First-principles data

SnGeSi2O8 (Cmmm); SCAN; E$_{f}$: -2.33 eV/atom
Ga2 Ge1 Se1 (#122); MS-PBEl; reciprocal of the direction-averaged inverse hole effective mass: 0.085 m_0